Simulation summary

rhombohedral barium titanate, Fe_Ti center by r2SCAN with HSE06 band edges (remark: such peaks were too low in GaN; this method missed its lab check on levels) -> free-to-bound emission peak (radiative electron capture, initial q = +1) 1.47 eV
γ-InSe (R3m) with Zn on 6.25% of the In sites (1.1×10²¹ cm⁻³), bulk layered crystal, periodic array of neutral dopants, site beside 3 Se and 1 In (in its layer's lower half, along z), at the undoped r2SCAN+rVV10 lattice, site symmetry 3m, no spin-orbit coupling by LAK on r2SCAN+rVV10 geometries (remark: the same calculation in HSE06 missed its lab check; another form is close in energy, and other methods may prefer it) -> Drude optical mass parallel to c for the rigid valence bands of the undoped host with the same number of holes 0.335 m_0, hole optical effective mass perpendicular to c from the rigid bands of the pristine host at equal carrier density 1.39 m_0
gaseous Sc(MeCp)2(CH3) by ωB97X-D3(BJ) -> dipole moment 1.04 D
4H-silicon carbide (P63mc, #186), (B_C + Ga_Si) complex, 4H polytype, charge -1, spin 1/2, on the hexagonal site of Si and the quasi-cubic site of C, about Cs symmetry, nucleus: Ga with 3 C at 1.98 Å and 1 B at 2.12 Å, part of the defect, 2.12 Å from the atom with the most spin by PBEsol on HSE06 geometries -> e²qQ/h for ⁶⁹Ga 31.1 MHz, Voronoi spin population of the atom 0.131 electrons